Simulation summary

| compound | space group | theory | result |
|---|---|---|---|
| orthorhombic C1 Ni2 Si1 Y2 | No. 71 | r²SCAN | ħω_p 3.60 eV; Fermi velocity v_F (rms) 3.33 ×10⁵ m/s; ρ_0λ product 15.1 ×10⁻¹⁶ Ω m²; minimum plasma energy ħω_p 1.96 eV; maximum plasma energy ħω_p 5.01 eV; product of resistivity and electron mean free path along the most favourable axis 8.29 ×10⁻¹⁶ Ω m² |
| trigonal Sc₃Zn₂Ga intermetallic | No. 164 | r²SCAN | ħω_p 3.56 eV; Fermi velocity v_F (rms) 3.41 ×10⁵ m/s; ρ_0λ product 15.7 ×10⁻¹⁶ Ω m²; minimum plasma energy ħω_p 3.52 eV; maximum plasma energy ħω_p 3.58 eV; product of resistivity and electron mean free path along the most favourable axis 15.5 ×10⁻¹⁶ Ω m² |
| monoclinic Mg₂CuGa intermetallic | No. 11 | r²SCAN | ħω_p 6.27 eV; Fermi velocity v_F (rms) 9.45 ×10⁵ m/s; ρ_0λ product 12.5 ×10⁻¹⁶ Ω m²; minimum plasma energy ħω_p 5.30 eV; maximum plasma energy ħω_p 7.28 eV; product of resistivity and electron mean free path along the most favourable axis 9.52 ×10⁻¹⁶ Ω m² |
| monoclinic Ca₈Ir₂Pd intermetallic | No. 8 | r²SCAN | ħω_p 2.35 eV; Fermi velocity v_F (rms) 3.12 ×10⁵ m/s; ρ_0λ product 29.6 ×10⁻¹⁶ Ω m²; minimum plasma energy ħω_p 2.02 eV; maximum plasma energy ħω_p 2.73 eV; product of resistivity and electron mean free path along the most favourable axis 23.0 ×10⁻¹⁶ Ω m² |
| LiMgPdSn-type MnCoNiAl | - | r²SCAN | ħω_p 5.53 eV; Fermi velocity v_F (rms) 8.38 ×10⁵ m/s; ρ_0λ product 13.5 ×10⁻¹⁶ Ω m²; spin polarization P of the electric current 100 % |
| tetragonal Nb₂AuAl intermetallic | No. 139 | r²SCAN | ħω_p 5.00 eV; Fermi velocity v_F (rms) 4.79 ×10⁵ m/s; ρ_0λ product 10.9 ×10⁻¹⁶ Ω m²; minimum plasma energy ħω_p 4.35 eV; maximum plasma energy ħω_p 5.29 eV; product of resistivity and electron mean free path along the most favourable axis 9.46 ×10⁻¹⁶ Ω m² |
| Sc3Zr13 | Amm2 | r²SCAN | ħω_p 2.70 eV; Fermi velocity v_F (rms) 3.02 ×10⁵ m/s; ρ_0λ product 22.7 ×10⁻¹⁶ Ω m²; minimum plasma energy ħω_p 2.42 eV; maximum plasma energy ħω_p 2.98 eV; product of resistivity and electron mean free path along the most favourable axis 19.3 ×10⁻¹⁶ Ω m² |
| orthorhombic manganese silicide Mn₂Si | No. 62 | r²SCAN | ħω_p 2.85 eV; Fermi velocity v_F (rms) 2.92 ×10⁵ m/s; ρ_0λ product 19.4 ×10⁻¹⁶ Ω m²; minimum plasma energy ħω_p 2.43 eV; maximum plasma energy ħω_p 3.47 eV; product of resistivity and electron mean free path along the most favourable axis 13.9 ×10⁻¹⁶ Ω m² |
| tetragonal Zr₅Pd₄Zn intermetallic | No. 123 | r²SCAN | ħω_p 4.52 eV; Fermi velocity v_F (rms) 4.14 ×10⁵ m/s; ρ_0λ product 10.8 ×10⁻¹⁶ Ω m²; minimum plasma energy ħω_p 3.45 eV; maximum plasma energy ħω_p 4.98 eV; product of resistivity and electron mean free path along the most favourable axis 9.23 ×10⁻¹⁶ Ω m² |
| Eu3Ga2P4 | C2/c | r²SCAN | ħω_p 0.31 eV; Fermi velocity v_F (rms) 1.52 ×10⁵ m/s; ρ_0λ product 862 ×10⁻¹⁶ Ω m²; minimum plasma energy ħω_p 0.25 eV; maximum plasma energy ħω_p 0.33 eV; product of resistivity and electron mean free path along the most favourable axis 761 ×10⁻¹⁶ Ω m² |
| tetragonal Sr₂Ir₄InSn₃ intermetallic | No. 115 | r²SCAN | ħω_p 3.61 eV; Fermi velocity v_F (rms) 5.06 ×10⁵ m/s; ρ_0λ product 19.9 ×10⁻¹⁶ Ω m²; minimum plasma energy ħω_p 2.79 eV; maximum plasma energy ħω_p 3.95 eV; product of resistivity and electron mean free path along the most favourable axis 16.3 ×10⁻¹⁶ Ω m² |
| Ba2Pt6ZnB | R-3m | r²SCAN | ħω_p 3.33 eV; Fermi velocity v_F (rms) 4.64 ×10⁵ m/s; ρ_0λ product 23.6 ×10⁻¹⁶ Ω m²; minimum plasma energy ħω_p 2.08 eV; maximum plasma energy ħω_p 3.81 eV; product of resistivity and electron mean free path along the most favourable axis 18.5 ×10⁻¹⁶ Ω m² |
| Pd12Ga3Al | P4/mmm | r²SCAN | ħω_p 4.59 eV; Fermi velocity v_F (rms) 3.85 ×10⁵ m/s; ρ_0λ product 10.4 ×10⁻¹⁶ Ω m²; minimum plasma energy ħω_p 4.20 eV; maximum plasma energy ħω_p 4.77 eV; product of resistivity and electron mean free path along the most favourable axis 9.83 ×10⁻¹⁶ Ω m² |
| rhombohedral AgAuSn₂ intermetallic | No. 160 | r²SCAN | ħω_p 6.99 eV; Fermi velocity v_F (rms) 11.1 ×10⁵ m/s; ρ_0λ product 11.5 ×10⁻¹⁶ Ω m²; minimum plasma energy ħω_p 6.86 eV; maximum plasma energy ħω_p 7.25 eV; product of resistivity and electron mean free path along the most favourable axis 10.7 ×10⁻¹⁶ Ω m² |
| rhombohedral F6 Sb1 Zn1 | No. 148 | r²SCAN | ħω_p 2.10 eV; Fermi velocity v_F (rms) 2.85 ×10⁵ m/s; ρ_0λ product 32.9 ×10⁻¹⁶ Ω m²; minimum plasma energy ħω_p 1.96 eV; maximum plasma energy ħω_p 2.35 eV; product of resistivity and electron mean free path along the most favourable axis 26.7 ×10⁻¹⁶ Ω m² |
| orthorhombic Sc₆PdCu₂ intermetallic | No. 71 | r²SCAN | ħω_p 2.00 eV; Fermi velocity v_F (rms) 1.89 ×10⁵ m/s; ρ_0λ product 25.5 ×10⁻¹⁶ Ω m²; minimum plasma energy ħω_p 1.92 eV; maximum plasma energy ħω_p 2.10 eV; product of resistivity and electron mean free path along the most favourable axis 22.7 ×10⁻¹⁶ Ω m² |